crystal & space group & theory & softest optical mode frequency at q = 0 (negative if unstable) [1/cm] \\
\hline
SrCd$_{4}$Mg & P4/mmm & DFT (r2SCAN) & 53.81 \\
Na$_{2}$BaSiSe$_{4}$ & I$\bar{4}$2m & PET-OMat-S (machine-learned potential) & 57.84 \\